Nb(110) with 4.9 Cl per nm² on its terrace, etch step *NbOCl2 + *Cl → NbOCl3(g) (the Nb is an adatom, and takes Cl from the terrace), 1.23 nm² cell by r²SCAN+rVV10 (remark: not checked against measurements; the initial surface has a lower form) -> energy of reaction with the products at infinite separation 5.09 eV, energy of reaction to the adsorbed products, desorption energy not included -0.10 eV
first intermediate in the aqueous cleavage of the Y-O bond of Y(OH)2(H2O)-OSi(OH)3 (a cluster model of a silicate of Y) by H2O2 (keeping its O-O bond), 3 further explicit waters, etchant at 1 mol/L, a path on which the metal first binds the new group; at this point: with the bond whole and a new group other than water on the metal by ωB97M-V/SMD//B3LYP-D4 -> Y(central)–O(leaving) Wiberg index 0.54, IAO charge on the central Y atom 1.46 e, IAO charge q(O) of the leaving atom -1.01 e
HfSiO₄ (I4₁/amd), migration of the Ti interstitial, path: the lowest for long-range travel along one line, charge +2 by r2SCAN (remark: the supercell may bias an open shell's anisotropy; not checked against measurements) -> activation energy for migration under hydrostatic strain, volume change -1.5% 0.294 eV, activation energy for migration under hydrostatic strain, volume change +1.5% 0.262 eV, migration energy at -2% biaxial strain in the (001) plane 0.431 eV, migration energy at +2% biaxial strain in the (001) plane 0.133 eV, migration energy at -1% strain under uniaxial stress along [100], most favorable orientation 0.374 eV, migration energy at +1% strain under uniaxial stress along [100], most favorable orientation 0.294 eV
gas-phase ion-pair formation e⁻ + ZnCl2(NCMe) → ZnCl(NCMe)⁺ + Cl⁻ + e⁻, NCMe: acetonitrile by B2GP-PLYP-D3(BJ)//ωB97X-D3(BJ) (remark: not checked against measurements) -> 0 K thermochemical threshold energy 6.82 eV
anatase (TiO₂), Co dopant on a Ti site, in its lowest form at each charge by HSE06 (remark: the supercell may bias an open shell's anisotropy; not checked against measurements) -> change in formation energy per unit tensile biaxial strain in the (001) plane for charge state -2 with the Fermi level at the valence band maximum -174 meV/%, strain coefficient of the formation energy for uniaxial stress along [100], tension positive, charge state q = -2, EF = VBM -69 meV/%
dangling orbital on nitrogen bridging two Si atoms close to where nitrided SiO₂ meets the (110) face of silicon, 0.3 Å into the amorphous SiO2 from interface 2, total charge 0, reaction: N• + H2 → N-H + H by r2SCAN (remark: one path at one site in one model; the released atom ends up bonded, not free; not checked against measurements) -> forward activation energy 0.61 eV, reverse barrier 1.53 eV, ΔE = E_final − E_initial -0.92 eV
diamond (C), interstitial Al atom, charge +2, 1 unpaired electron, no free-carrier scattering, 1e20 defects/cm³ by HSE06 (partly with r²SCAN force constants) + T-matrix and Boltzmann transport (remark: the same calculation in r2SCAN missed its lab check on dopants that give free carriers; leaves out scattering by the defect's spin or reorientation; from a small supercell, whose images affect the defect strongly) -> relative decrease in lattice thermal conductivity κL at room temperature 75 %, added lattice thermal resistivity Δ(1/κL) at room temperature 1.1 m K/kW
normal C-C bond near the interface between SiO₂ and the polar faces of 4H-SiC (model 4), 1.1 Å into the 4H-SiC from interface 1, the Si face, (0001), of 4H-SiC against SiO2, total charge 0, reaction: C-C + H2 → C-H + H-C by HSE06 (remark: one path at one site in one model; not checked against measurements) -> EIS relative to neutral site + H₂(g) 0.23 eV, transition-state energy relative to the isolated neutral site and gas-phase H₂ 3.86 eV, EFS − E(site⁰) − E(H₂, gas) 0.28 eV
Sn-alloyed polar Pca2₁ HfO₂ with Sn on 6.25% of cation sites, (111) film at -2% biaxial strain, one quasi-random Hf30Sn2O64 cell by LDA (remark: not checked against measurements) -> a-axis length 5.141 Å, b-axis length 4.939 Å, cell parameter c 4.966 Å
In-Ga-O in the amorphous phase (In:Ga at. ratio 1:5), In atom (neighbours O at 2.09, 2.12, 2.17 and 2.44 Å; nearest metal Ga at 2.96 Å; 4.09 Å from the defect) with the most spin in its sphere at an O vacancy holding one H (charge 0; as H on metal; the missing O was bonded to 3 Ga; nearest metals Ga at 1.8 Å, Ga at 1.9 Å, Ga at 2.2 Å, Ga at 3.3 Å and In at 3.9 Å) by r2SCAN (remark: not checked against measurements; a learned potential made the glass; the structure isn't a minimum in HSE06; this method's Ga and In couplings were 30 to 70% too small in two measured radicals; the isotropic part lacks core polarization; this form is never the stable one in HSE06) -> a_iso(¹¹⁵In) 5469 MHz, principal value of A(¹¹⁵In) with the smallest magnitude 5380 MHz, intermediate-magnitude principal value of the ¹¹⁵In hyperfine tensor 5387 MHz, principal ¹¹⁵In hyperfine coupling constant of greatest magnitude 5639 MHz
Ir (Fm3̄m), intrinsic stacking fault on (111) by LDA on r²SCAN geometries -> fault energy per unit area 398 mJ/m²
Ga-Zn-O in the amorphous phase (Ga:Zn at. ratio 5:1), Ga atom (bonded to 4 O at 1.80 to 1.89 Å) (the higher in coupling of 2 such), defect-free, quenched sample 2 by HSE06 on r²SCAN geometries (remark: such values missed their lab check; a learned potential made the glass) -> ⁷¹Ga C_Q -15.6 MHz